Relaxed structures from a DFT study of these cases:
- an O vacancy with 2 N in place of 2 O beside it near the interface of Al2O3 on cation-terminated In0.5Ga0.5As(001)
- an O vacancy near the interface of Al2O3 on cation-terminated In0.5Ga0.5As(001)

They can include metastable forms and reference structures, such as a clean host or a free molecule. Learned potentials proposed many of the starting structures, and made any amorphous part.

A periodic cell (Al58As48Ga28H2In28O97, charge -2), relaxed in r2SCAN:
261
Lattice="11.849 0 0 0 11.7451 0 0.4268 0.5867 31.418" pbc="T T T"
In 6.541 5.628 0.025
In 0.474 0.119 0.062
Ga 9.112 3.135 0.097
O 7.886 10.597 0.122
Ga 2.676 3.312 0.244
In 11.445 6.611 0.272
In 6.149 0.073 0.45
Ga 8.987 9.281 0.846
Ga 2.926 9.184 0.864
As 4.399 4.748 1.521
As 7.665 1.821 1.66
As 10.274 4.717 1.659
As 7.549 7.476 1.749
As 1.693 1.676 1.83
As 1.564 7.48 1.83
As 10.561 10.784 1.886
As 4.444 10.643 2.009
In 0.069 3.233 3.136
In 5.945 3.283 3.094
Ga 9.04 0.376 3.235
Ga 3.125 6.097 3.2
Ga 8.905 6.087 3.251
In 6.023 8.978 3.297
In 0.101 9.126 3.33
Ga 3.026 0.361 3.404
As 1.71 4.653 4.641
As 7.657 10.558 4.634
As 4.482 1.81 4.726
As 10.328 1.852 4.72
As 7.544 4.647 4.702
As 4.356 7.606 4.738
As 10.319 7.58 4.683
As 1.707 10.562 4.8
In 0.12 6.141 6.145
Ga 8.982 9.09 6.147
In 6.057 0.261 6.16
In 11.911 0.329 6.185
Ga 3.061 3.234 6.175
Ga 8.946 3.244 6.204
In 6.001 6.156 6.196
Ga 3.05 9.097 6.248
As 1.691 1.778 7.639
As 10.347 4.7 7.634
As 7.604 7.659 7.628
As 10.331 10.557 7.618
As 7.615 1.747 7.657
As 4.406 4.686 7.651
As 1.674 7.619 7.659
As 4.44 10.572 7.656
Ga 3.05 0.298 9.116
Ga 8.983 0.269 9.12
In 6.014 3.227 9.136
In 11.931 3.224 9.143
Ga 3.053 6.154 9.121
Ga 8.991 6.193 9.094
In 11.916 9.102 9.128
In 6.017 9.105 9.16
As 7.628 4.735 10.549
As 10.351 1.715 10.587
As 4.411 1.757 10.581
As 1.667 4.732 10.579
As 4.432 7.586 10.585
As 10.336 7.628 10.596
As 1.666 10.581 10.569
As 7.625 10.572 10.603
Ga 3.04 3.256 12.022
Ga 8.999 3.255 12.007
Ga 3.021 9.062 11.999
In 6.05 0.335 12.079
In 11.92 0.25 12.135
In 6.076 6.182 12.121
In 11.947 6.189 12.119
Ga 8.962 9.076 12.095
As 4.441 10.491 13.381
As 1.671 1.829 13.483
As 7.597 1.908 13.497
As 4.423 4.691 13.492
As 10.358 4.661 13.517
As 7.68 7.606 13.629
As 1.68 7.682 13.569
As 10.291 10.516 13.578
Ga 3.085 11.999 14.743
Ga 8.918 0.389 14.925
Ga 3.12 6.193 14.973
In 5.995 9.117 15.004
In 5.972 3.297 15.096
In 11.968 3.289 15.085
Ga 9.041 6.023 15.136
In 11.788 8.962 15.156
As 1.617 10.713 16.192
As 4.502 1.483 16.305
As 10.333 1.749 16.446
As 7.508 10.758 16.369
As 1.827 4.721 16.473
As 4.567 7.518 16.509
As 7.54 4.719 16.654
As 10.298 7.437 16.738
Ga 2.903 9.034 17.375
Ga 9.643 10.016 17.474
Ga 3.031 2.857 17.608
In 12.053 0.38 17.959
Ga 8.825 2.957 17.975
In 6.865 6.987 18.063
O 1.52 7.981 18.133
In 6.114 0.414 18.232
In 0.408 6.184 18.186
O 1.569 2.059 18.527
O 7.879 1.544 18.906
O 4.335 3.309 18.911
H 9.646 3.76 19.028
O 2.809 10.002 19.074
O 8.696 10.13 19.231
O 3.459 6.034 19.475
O 4.382 0.683 19.59
Al 1.367 8.954 19.571
O 5.711 10.187 19.639
O 0.749 4.623 19.696
Al 4.676 4.848 19.684
Al 7.207 9.251 19.689
O 6.174 5.795 19.816
O 11.533 9.326 19.888
Al 1.161 2.939 19.994
O 11.7 11.746 20.002
Al 4.05 10.764 20.101
Al 10.221 10.63 20.15
Al 4.389 2.255 20.526
O 11.814 6.963 20.489
Al 8.05 1.484 20.721
O 11.499 2.504 20.809
O 6.302 2.205 20.886
O 2.301 8.307 20.944
O 2.609 2.923 21.041
Al 3.156 6.806 20.95
O 9.609 0.51 21.129
Al 0.51 5.5 21.186
O 7.252 8.198 21.18
O 4.782 4.036 21.322
Al 6.24 6.697 21.351
Al 11.053 8.335 21.362
O 8.596 3.109 21.49
O 9.667 9.576 21.492
Al 11.465 0.845 21.617
O 3.224 10.622 21.791
Al 10.33 3.284 21.914
Al 6.728 3.705 21.871
O 2.174 5.653 21.949
O 7.376 11.939 21.913
O 4.592 6.943 21.983
O 4.326 1.232 22.155
O 11.016 4.901 22.203
O 1.28 0.925 22.391
Al 3.121 4.079 22.372
O 6.968 5.438 22.373
O 9.916 7.386 22.482
Al 8.527 8.566 22.492
Al 2.196 9.245 22.454
Al 6.013 1.117 22.564
O 0.383 9.035 22.558
Al 9.012 11.488 22.789
Al 2.912 12.119 22.793
O 10.899 11.468 23.067
O 11.043 2.343 23.25
O 6.549 2.719 23.337
Al 10.341 6.006 23.452
O 1.655 3.747 23.587
O 2.919 8.101 23.635
O 4.194 4.754 23.664
O 8.556 9.976 23.685
Al 1.075 2.069 23.773
Al 3.847 6.561 23.751
O 7.623 7.69 23.838
Al 11.846 10.231 23.82
O 8.862 1.168 23.946
Al 7.355 5.977 24.03
O 1.826 10.335 24.082
O 9.014 5.17 24.24
O 2.837 1.284 24.349
O 6.185 0.479 24.362
O 11.79 6.349 24.436
Al 7.354 1.791 24.572
Al 1.228 5.095 24.706
O 5.28 6.794 24.751
Al 10.35 1.665 24.869
Al 8.192 8.94 25.095
Al 2.428 8.977 25.092
O 12.129 1.462 25.228
Al 5.069 4.7 25.22
O 6.842 4.804 25.25
O 2.67 5.925 25.249
O 11.049 9.55 25.239
O 6.366 9.546 25.398
O 9.491 7.569 25.565
Al 8.57 4.133 25.706
Al 11.427 7.759 25.689
O 10.258 3.339 25.789
Al 6.102 11.238 25.83
Al 3.731 1.477 25.861
Al 5.412 8.154 25.887
O 4.653 3.053 25.951
O 7.844 2.516 26.057
O 1.271 8.303 26.212
O 3.749 8.759 26.227
O 9.782 0.491 26.266
O 1.062 4.298 26.298
O 4.605 11.818 26.537
O 8.61 9.699 26.697
Al 10.31 10.498 26.686
Al 0.777 1.045 26.827
O 4.562 5.37 26.914
Al 2.648 5.105 27.002
O 11.163 6.562 27.049
O 2.43 1.493 27.112
Al 11.45 3.654 27.077
Al 9.4 6.646 27.055
O 6.584 7.478 27.09
O 12.13 11.173 27.059
O 6.976 12.041 27.199
Al 8.487 1.272 27.346
O 8.753 5.034 27.255
Al 2.621 8.092 27.595
Al 4.886 3.669 27.717
O 11.586 2.061 27.869
O 1.944 6.446 27.981
Al 7.647 8.835 28.031
Al 5.618 6.332 28.133
O 3.13 3.811 28.201
O 10.842 9.451 28.21
Al 5.44 12.108 28.338
Al 12.133 6.199 28.442
O 4.181 7.562 28.423
O 4.943 2.097 28.458
O 8.825 2.656 28.528
O 6.295 4.612 28.476
O 8.881 7.457 28.469
O 6.079 9.711 28.459
Al 12.231 10.415 28.616
Al 3.11 1.958 28.744
Al 8.038 4.211 28.715
O 11.771 4.488 28.678
O 1.978 9.523 28.694
O 9.256 12.043 28.813
O 3.737 11.903 29.139
Al 10.578 1.406 29.216
Al 5.21 8.564 29.439
Al 10.009 8.472 29.456
O 8.456 9.498 29.518
O 11.455 7.179 29.676
O 11.766 11.768 29.72
O 6.2 7.11 29.755
Al 3.044 10.478 29.761
Al 8.087 11.157 29.777
O 6.536 12.036 29.824
O 1.747 2.128 29.91
Al 0.66 3.53 30.009
O 8.347 4.743 30.431
O 10.911 2.672 30.563
O 4.196 9.386 30.592
H 4.146 3.256 30.692
O 1.506 4.649 31.059
O 10.472 8.812 31.177
O 2.156 10.789 31.246

A periodic cell (Al58As48Ga28H2In28O97, charge -1, net moment 1 μB), relaxed in r2SCAN:
261
Lattice="11.849 0 0 0 11.7451 0 0.4268 0.5867 31.418" pbc="T T T"
In 6.638 5.505 0.03
In 0.458 0.093 0.081
Ga 9.141 3.089 0.071
O 7.943 10.628 0.098
Ga 2.677 3.377 0.315
In 11.425 6.595 0.335
In 6.179 0.066 0.428
Ga 2.924 9.181 0.899
Ga 8.984 9.28 0.888
As 4.281 4.903 1.553
As 7.632 1.859 1.658
As 10.224 4.708 1.682
As 1.659 1.695 1.832
As 7.482 7.556 1.769
As 1.512 7.527 1.889
As 10.534 10.821 1.911
As 4.44 10.679 2.006
In 5.871 3.385 3.015
In 0.045 3.259 3.149
Ga 8.992 0.414 3.244
Ga 8.842 6.154 3.238
Ga 3.017 6.109 3.271
In 6.015 9.039 3.338
Ga 3.011 0.403 3.397
In 0.062 9.181 3.366
As 4.459 1.882 4.713
As 10.295 1.888 4.735
As 1.627 4.678 4.726
As 7.497 4.686 4.689
As 10.274 7.627 4.708
As 7.623 10.624 4.696
As 4.312 7.658 4.755
As 1.694 10.612 4.82
In 6.018 0.348 6.167
In 11.89 0.375 6.187
Ga 3.035 3.27 6.191
Ga 8.908 3.297 6.191
In 5.967 6.204 6.179
In 11.903 6.194 6.18
Ga 8.949 9.138 6.172
Ga 3.031 9.142 6.261
As 10.309 10.614 7.647
As 1.668 1.815 7.672
As 7.591 1.813 7.679
As 4.385 4.74 7.669
As 10.292 4.747 7.667
As 1.644 7.665 7.679
As 7.573 7.686 7.656
As 4.413 10.635 7.671
Ga 3.034 0.345 9.131
Ga 8.962 0.338 9.124
In 6.006 3.3 9.14
In 11.906 3.281 9.137
Ga 3.029 6.207 9.12
Ga 8.953 6.229 9.126
In 11.891 9.148 9.128
In 5.989 9.158 9.147
As 4.418 1.815 10.591
As 10.328 1.791 10.619
As 1.651 4.781 10.594
As 7.603 4.78 10.619
As 4.404 7.646 10.602
As 10.313 7.677 10.623
As 1.646 10.616 10.585
As 7.599 10.628 10.603
Ga 3.053 3.317 12.001
Ga 2.996 9.111 12.006
In 11.907 0.305 12.109
In 6.05 0.395 12.081
Ga 8.981 3.305 12.064
In 11.938 6.241 12.117
In 6.047 6.258 12.132
Ga 8.926 9.137 12.072
As 1.707 1.852 13.445
As 4.404 10.568 13.388
As 4.421 4.743 13.516
As 7.633 1.883 13.569
As 10.344 4.755 13.571
As 1.663 7.734 13.608
As 7.614 7.74 13.648
As 10.273 10.565 13.562
Ga 3.08 0.314 14.778
Ga 8.976 0.361 15.01
In 11.988 3.269 14.982
Ga 3.123 6.252 14.975
In 5.927 9.259 15.039
In 5.979 3.301 15.061
Ga 8.988 6.194 15.088
In 11.772 9.073 15.12
As 4.539 1.51 16.34
As 1.591 10.769 16.255
As 10.471 1.716 16.436
As 1.829 4.709 16.396
As 7.555 4.798 16.542
As 4.497 7.641 16.547
As 7.438 10.861 16.508
As 10.302 7.58 16.748
Ga 2.779 9.068 17.497
Ga 3.089 2.937 17.586
Ga 9.087 3.252 17.733
Ga 8.408 9.04 17.801
In 6.754 6.973 17.919
In 0.385 6.107 18.044
In 0.431 0.569 18.054
O 1.479 7.889 18.211
In 6.085 0.594 18.458
O 1.638 2.228 18.615
O 8.138 1.94 18.663
H 9.992 4.148 18.665
O 4.385 3.33 18.876
O 2.593 9.997 19.162
O 8.517 10.203 19.376
O 4.096 0.746 19.549
O 3.546 5.892 19.599
Al 4.891 4.83 19.66
Al 1.191 8.742 19.711
O 0.759 4.785 19.763
O 6.227 6.036 19.769
O 5.557 10.301 19.835
O 11.374 9.397 19.871
O 11.547 11.854 19.962
Al 1.23 3.118 20.061
Al 10.129 10.7 20.144
Al 3.857 10.82 20.113
Al 8.309 1.732 20.381
Al 4.392 2.26 20.506
O 6.573 1.375 20.584
O 11.931 7.2 20.567
Al 7.113 9.998 20.587
O 11.542 2.601 20.795
O 5.427 3.764 21.011
Al 3.211 6.789 20.985
O 2.379 8.302 21.001
O 9.463 0.564 21.123
O 2.746 3.11 21.106
Al 0.498 5.684 21.234
O 8.668 3.275 21.312
O 7.227 8.336 21.328
Al 6.28 6.813 21.37
Al 10.99 8.466 21.434
Al 11.454 0.921 21.634
O 9.599 9.714 21.597
O 3.162 10.673 21.833
Al 10.395 3.393 21.91
Al 6.96 3.794 21.899
O 2.142 5.725 22.04
O 4.63 6.932 22.02
O 7.279 11.1 21.988
O 4.45 1.217 22.077
O 11.016 5.018 22.219
Al 6.165 0.781 22.33
O 1.318 1.024 22.31
O 7.022 5.518 22.362
O 9.908 7.438 22.49
Al 2.213 9.26 22.509
Al 2.87 4.128 22.56
Al 8.509 8.559 22.643
O 0.392 9.098 22.555
Al 2.969 0.481 22.723
Al 9.072 11.278 22.778
O 6.747 2.467 23.011
O 10.96 11.457 23.004
O 11.002 2.308 23.184
O 4.217 4.696 23.532
Al 10.303 6.081 23.532
O 1.499 3.755 23.646
Al 3.848 6.548 23.744
O 2.945 8.1 23.678
O 8.864 1.006 23.835
Al 1.059 2.025 23.793
O 7.624 7.653 23.933
O 8.72 9.874 23.868
Al 11.87 10.245 23.882
Al 7.29 5.962 24.077
O 8.986 5.138 24.206
O 1.825 10.308 24.158
O 6.196 12.115 24.235
O 2.828 1.361 24.277
Al 7.363 1.667 24.432
O 11.785 6.377 24.474
O 5.3 6.698 24.747
Al 10.308 1.568 24.831
Al 1.165 5.113 24.796
O 6.798 4.653 25.145
O 12.096 1.328 25.174
Al 5.014 4.673 25.204
O 2.714 5.816 25.211
Al 8.209 8.865 25.218
Al 2.449 8.96 25.153
O 11.084 9.519 25.283
O 6.372 9.477 25.404
Al 8.573 4.043 25.644
O 9.53 7.496 25.584
O 10.281 3.272 25.723
Al 6.074 11.181 25.746
Al 3.714 1.45 25.829
Al 11.449 7.756 25.778
O 7.872 2.405 25.9
O 4.617 3.027 25.899
Al 5.429 8.085 25.918
O 9.766 12.144 26.197
O 1.048 4.259 26.333
O 1.303 8.244 26.256
O 3.774 8.674 26.261
O 4.568 11.759 26.412
Al 10.303 10.443 26.746
Al 0.755 0.977 26.808
O 8.618 9.615 26.787
O 4.567 5.322 26.919
Al 2.661 5.031 27.048
O 2.408 1.446 27.06
Al 11.415 3.597 27.088
O 11.189 6.508 27.092
Al 9.425 6.571 27.086
O 6.613 7.389 27.076
O 12.115 11.115 27.096
O 6.944 11.973 27.119
O 8.757 4.957 27.175
Al 8.476 1.164 27.273
Al 4.907 3.605 27.699
Al 2.642 8.023 27.651
O 11.559 1.988 27.824
O 1.949 6.373 27.999
Al 7.642 8.737 28.108
O 3.154 3.731 28.192
Al 5.648 6.267 28.168
O 10.86 9.364 28.233
Al 5.461 12.023 28.316
O 4.946 2.009 28.379
O 8.82 2.547 28.393
O 6.328 4.529 28.433
Al 12.14 6.128 28.507
O 8.899 7.378 28.496
O 4.194 7.484 28.463
O 6.07 9.628 28.472
Al 3.111 1.88 28.713
Al 8.078 4.108 28.652
O 11.758 4.412 28.685
O 1.991 9.46 28.718
Al 0.39 10.345 28.653
O 9.275 11.934 28.73
O 3.752 11.821 29.075
Al 10.583 1.314 29.195
Al 10.018 8.405 29.503
Al 5.219 8.489 29.493
O 8.458 9.425 29.565
O 6.253 7.06 29.742
O 11.467 7.129 29.723
O 11.756 11.7 29.733
Al 3.062 10.427 29.777
Al 8.118 11.1 29.774
O 6.568 11.985 29.784
O 1.747 2.051 29.866
Al 0.667 3.454 30.017
O 8.541 4.628 30.272
O 10.922 2.574 30.54
O 4.198 9.337 30.623
H 4.124 3.284 30.746
O 1.486 4.608 31.035
O 10.473 8.794 31.213
O 2.176 10.789 31.245

A periodic cell (Al58As48Ga28H2In28O97, charge -1, net moment 1 μB), relaxed in r2SCAN:
261
Lattice="11.849 0 0 0 11.7451 0 0.4268 0.5867 31.418" pbc="T T T"
In 6.54 5.633 0.024
In 0.474 0.121 0.061
Ga 9.112 3.139 0.101
O 7.89 10.6 0.126
Ga 2.677 3.314 0.246
In 11.443 6.613 0.274
In 6.149 0.072 0.454
Ga 2.925 9.182 0.862
Ga 8.989 9.283 0.851
As 4.399 4.747 1.522
As 7.666 1.819 1.663
As 10.275 4.717 1.664
As 1.694 1.674 1.831
As 1.564 7.478 1.832
As 7.55 7.475 1.751
As 10.564 10.785 1.889
As 4.443 10.64 2.01
In 0.068 3.228 3.134
In 5.944 3.279 3.091
Ga 9.039 0.373 3.235
Ga 3.123 6.093 3.199
Ga 8.903 6.082 3.252
In 6.02 8.973 3.296
In 0.101 9.123 3.329
Ga 3.025 0.357 3.403
As 1.71 4.646 4.643
As 7.656 10.551 4.635
As 4.481 1.806 4.726
As 10.328 1.847 4.724
As 7.542 4.641 4.705
As 4.355 7.601 4.741
As 10.317 7.577 4.684
As 1.706 10.557 4.803
In 0.116 6.134 6.139
Ga 8.98 9.082 6.146
In 6.055 0.254 6.153
In 11.909 0.321 6.184
Ga 3.06 3.228 6.173
Ga 8.943 3.237 6.202
In 5.997 6.148 6.193
Ga 3.048 9.091 6.246
As 1.691 1.769 7.642
As 10.345 4.693 7.634
As 7.603 7.646 7.632
As 10.327 10.549 7.624
As 7.612 1.737 7.657
As 4.403 4.679 7.656
As 1.671 7.61 7.659
As 4.439 10.567 7.655
Ga 3.051 0.291 9.111
Ga 8.978 0.261 9.117
In 6.01 3.214 9.13
In 11.929 3.218 9.134
Ga 3.047 6.146 9.117
Ga 8.987 6.176 9.092
In 6.013 9.096 9.149
In 11.91 9.087 9.121
As 4.41 1.749 10.589
As 10.347 1.713 10.587
As 1.665 4.72 10.584
As 7.625 4.716 10.555
As 4.424 7.582 10.583
As 10.337 7.605 10.6
As 1.662 10.57 10.561
As 7.618 10.562 10.605
Ga 3.038 3.249 12.021
Ga 8.996 3.241 12.012
Ga 3.012 9.057 11.987
In 11.924 0.249 12.112
In 6.05 0.327 12.08
In 6.059 6.162 12.101
In 11.942 6.165 12.124
Ga 8.956 9.056 12.071
As 4.418 10.493 13.382
As 1.662 1.824 13.487
As 7.611 1.88 13.516
As 10.353 4.641 13.545
As 4.419 4.68 13.503
As 10.297 10.497 13.548
As 7.662 7.593 13.611
As 1.681 7.669 13.567
Ga 3.077 12.011 14.747
Ga 8.945 0.337 14.91
Ga 3.108 6.18 14.974
In 5.949 9.073 14.967
In 11.94 3.236 15.106
In 5.988 3.292 15.089
Ga 8.991 6.012 15.108
In 11.802 8.976 15.116
As 1.615 10.707 16.208
As 4.503 1.492 16.309
As 7.427 10.769 16.324
As 10.341 1.642 16.493
As 1.796 4.716 16.471
As 4.557 7.499 16.52
As 7.55 4.703 16.668
As 10.348 7.403 16.699
Ga 2.916 9.036 17.386
Ga 9.315 9.637 17.376
Ga 3.073 2.912 17.611
In 0.378 0.479 17.99
Ga 8.838 2.92 17.979
In 6.844 6.974 18.065
O 1.526 7.994 18.137
In 0.468 6.183 18.248
In 6.09 0.438 18.253
O 1.623 2.113 18.564
O 7.868 1.527 18.908
O 4.357 3.329 18.923
H 9.666 3.725 19.022
O 2.812 10.022 19.075
O 8.722 10.096 19.165
O 3.44 6.035 19.491
O 4.369 0.699 19.6
Al 1.368 8.972 19.573
O 5.724 10.215 19.637
O 0.76 4.638 19.74
Al 4.674 4.865 19.706
Al 7.206 9.26 19.7
O 6.163 5.827 19.818
O 11.52 9.339 19.843
Al 1.181 2.965 20.041
O 11.684 11.762 19.952
Al 10.215 10.64 20.135
Al 4.051 10.779 20.114
Al 4.401 2.268 20.548
O 11.824 6.976 20.48
Al 8.046 1.492 20.725
O 11.503 2.509 20.808
O 6.305 2.214 20.888
O 2.303 8.321 20.94
Al 3.156 6.819 20.968
O 9.606 0.5 21.102
O 2.629 2.938 21.067
Al 0.51 5.525 21.224
O 7.25 8.208 21.174
O 4.794 4.051 21.335
Al 11.046 8.349 21.344
Al 6.239 6.708 21.367
O 9.646 9.57 21.448
O 8.603 3.11 21.489
Al 11.464 0.85 21.608
O 3.229 10.629 21.79
Al 10.334 3.295 21.922
Al 6.731 3.711 21.885
O 7.379 11.942 21.909
O 2.175 5.673 21.972
O 4.593 6.954 21.99
O 4.335 1.229 22.162
O 11.008 4.916 22.215
O 1.283 0.931 22.377
Al 3.123 4.093 22.398
O 6.97 5.446 22.378
O 9.926 7.399 22.473
Al 8.531 8.57 22.49
O 0.38 9.059 22.527
Al 2.197 9.254 22.456
Al 6.019 1.113 22.582
Al 9.012 11.499 22.79
Al 2.912 12.123 22.799
O 10.899 11.463 23.031
O 11.047 2.342 23.245
O 6.555 2.717 23.343
Al 10.329 6.026 23.469
O 1.651 3.756 23.59
O 2.917 8.11 23.633
O 4.201 4.761 23.676
O 8.571 9.98 23.672
Al 1.076 2.072 23.773
Al 3.846 6.57 23.775
O 7.63 7.699 23.828
Al 11.844 10.239 23.81
O 8.869 1.176 23.94
Al 7.333 5.993 24.045
O 1.826 10.343 24.069
O 9.002 5.184 24.244
O 2.833 1.293 24.347
O 6.198 0.477 24.363
O 11.792 6.363 24.433
Al 7.363 1.792 24.581
Al 1.227 5.107 24.713
O 5.3 6.808 24.744
Al 10.349 1.68 24.88
Al 8.199 8.949 25.092
Al 2.431 8.99 25.092
O 12.128 1.457 25.222
Al 5.073 4.684 25.23
O 2.671 5.939 25.247
O 11.052 9.561 25.229
O 6.84 4.801 25.255
O 6.375 9.552 25.392
O 9.497 7.575 25.556
Al 8.572 4.142 25.709
Al 11.432 7.772 25.693
O 10.267 3.354 25.782
Al 6.105 11.239 25.836
Al 3.727 1.477 25.867
Al 5.419 8.163 25.892
O 4.657 3.046 25.955
O 7.856 2.522 26.059
O 1.274 8.316 26.209
O 3.754 8.767 26.22
O 9.782 0.499 26.263
O 1.067 4.306 26.3
O 4.603 11.817 26.532
O 8.616 9.707 26.692
Al 10.314 10.508 26.687
Al 0.774 1.051 26.828
O 4.565 5.37 26.91
Al 2.651 5.111 27.01
O 11.168 6.57 27.047
O 2.427 1.497 27.113
Al 11.452 3.665 27.081
Al 9.404 6.654 27.053
O 6.594 7.48 27.085
O 12.128 11.178 27.058
O 6.975 12.05 27.199
O 8.758 5.041 27.256
Al 8.489 1.275 27.352
Al 2.626 8.1 27.594
Al 4.889 3.67 27.724
O 11.583 2.069 27.864
O 1.946 6.455 27.979
Al 7.652 8.842 28.029
Al 5.625 6.336 28.13
O 3.134 3.815 28.204
O 10.844 9.455 28.207
Al 5.442 12.109 28.344
Al 12.135 6.208 28.444
O 4.188 7.566 28.412
O 6.079 9.714 28.447
O 4.944 2.097 28.46
O 8.834 2.662 28.531
O 6.3 4.615 28.474
O 8.885 7.465 28.465
Al 12.232 10.421 28.616
Al 3.109 1.96 28.748
Al 8.044 4.217 28.719
O 11.776 4.496 28.68
O 1.98 9.529 28.689
O 9.258 12.048 28.812
O 3.737 11.905 29.139
Al 10.576 1.417 29.217
Al 5.213 8.569 29.435
Al 10.011 8.478 29.457
O 8.457 9.504 29.517
O 11.455 7.185 29.677
O 11.766 11.776 29.717
O 6.204 7.115 29.751
Al 3.045 10.48 29.761
Al 8.093 11.162 29.783
O 6.539 12.035 29.827
O 1.745 2.133 29.91
Al 0.661 3.537 30.014
O 8.347 4.748 30.434
O 10.912 2.679 30.564
O 4.197 9.387 30.588
H 4.143 3.254 30.692
O 1.507 4.653 31.064
O 10.47 8.815 31.179
O 2.154 10.788 31.246
